The (0001) facet of RhCu2 in P-3m1, trigonal (6.3 Å film) was studied in HSE12s (remark: doubtful), where its E_vac − E_F equals 4.7 eV.

Within DFT-HSE06, CsAgC2 in P42/mmc, tetragonal is found to have a calculated maximum gap around the Fermi energy of 3.561 eV and a calculated E_gap (HOMO-LUMO) of 3.561 eV.

Within DFT-r2SCAN, Te at the S position (TeS) in a sheet of NbS2H (1 in 18) (remark: doubtful) is found to have an E_vac − E_VBM of 6.8 eV.

Within HSE03, an isolated sheet of ZrSSe (remark: doubtful) is found to have an E_vac − E_VBM of 6.1 eV.